Calculated properties

Compound	System	Method	Remark	Core-level C 1s binding energy (from the vacuum level of the adsorbate-free surface, calibrated to one measured line) [eV]
Y₂O₃(111) (bixbyite, hydroxylated, bridging OH: 3.1 nm⁻²)	C atom (in CH3O3S; bonded to 3 H and S) of the adsorbed product of the step OH* + MeSO3H → O3SMe* + H2O, coverage 0.52 per nm²	r²SCAN ΔSCF on r²SCAN+rVV10 geometries	its lab check passed, but had no case like this; the product may have lower forms	290.79